Compound; Space group; Method; Result
VMo4Si10; I4/mmm; PET-OMAD-S (machine-learned potential); "elastic stiffness c44 162.5 GPa; Poisson's ratio νH in the Hill approximation 0.186; longitudinal sound speed in the polycrystalline material 8.179 km s⁻¹; speed of sound (shear waves, polycrystal) 5.079 km s⁻¹; elastic Debye temperature θD 706.7 K"
MgZn2Se3; P3m1; SevenNet-l3i5 (machine-learned potential); "elastic stiffness c44 14.42 GPa; Poisson's ratio νH in the Hill approximation 0.343; longitudinal sound speed in the polycrystalline material 4.110 km s⁻¹; speed of sound (shear waves, polycrystal) 2.008 km s⁻¹; elastic Debye temperature θD 230.3 K"
Ti4IrCu3; P4/mmm; MACE-MPA-0 (machine-learned potential); elastic stiffness c44 67.88 GPa
HgZnS2; P3m1, trigonal; Stillinger-Weber (force field); elastic stiffness c44 22.95 GPa